quartz (silica) (space group P3221), Zr replacing Si complexed with an interstitial H atom, charge 0, spin 1/2, about C1 symmetry, nucleus: O with 1 H at 0.98 Å, 1 Si at 1.67 Å and 1 Zr at 2.19 Å, 2.19 Å from the atom with the most spin | HSE06 (remark: this charge is never the stable one) | PAW-sphere p spin population of the atom 0.003 electrons